We ran HISS on a (100)-oriented surface of Cu2AlTeSe2 (Cmc21) (11.8 Å film) and found that its density of electronic states g(E) within roughly 0.2 eV on either side of the Fermi level is 0.453 states/eV per atom.

When chlorine at the oxygen position (site 4 of 4) in RbSO4F (P-1) (1 in 16) is calculated with DFT-PBEsol, the substitution energy is 0.44 eV.